DFT results

According to PET-MAD, on structures that it relaxed and DFT didn't, a (10-10)-oriented C14 MgCo2 surface (remark: on (10−10), with the saddle 0.39 eV below the gas) has a dissociative adsorption barrier of gas-phase N2 (MLIP, on MLIP-relaxed structures) of 0.00 eV.
According to PET-MAD, on structures that it relaxed and DFT didn't, a (110)-oriented Zr5Te4 surface (I4/m, no. 87) (remark: on (110), nearest to Zr) has a dissociative adsorption barrier of gas-phase N2 (MLIP, on MLIP-relaxed structures) of 3.56 eV and a co-adsorption energy of neighbouring N2 fragments from a machine-learning interatomic potential at its own optimised geometries of -2.84 eV.
At the PET-MAD, on structures that it relaxed and DFT didn't level, the (110) surface of Co2MnGe (Fm-3m) (remark: on (110), with the saddle 0.60 eV below the gas) shows a dissociative adsorption barrier of gas-phase N2 (MLIP, on MLIP-relaxed structures) of 0.00 eV.
At the PET-MAD, on structures that it relaxed and DFT didn't level, a (100)-oriented WN surface (Pm-3m, no. 221) (remark: on the W2N side of (100), next to W) shows a dissociative adsorption barrier of gas-phase N2 (MLIP, on MLIP-relaxed structures) of 0.73 eV, an energy barrier for N2(ads) dissociation from a machine learning force field (MLFF), with structures optimised by the same model of 1.80 eV, a transition-state energy for N2 dissociation (MLIP energies and geometries) of 0.73 eV and a co-adsorption energy of neighbouring N2 fragments from a machine-learning interatomic potential at its own optimised geometries of 0.65 eV.
According to PET-MAD, on structures that it relaxed and DFT didn't, a (110)-oriented YMo4Ge2 surface (Pnnm, no. 58) (remark: on the Mo side of (110), with the saddle 0.52 eV below the gas) has a dissociative adsorption barrier of gas-phase N2 (MLIP, on MLIP-relaxed structures) of 0.00 eV.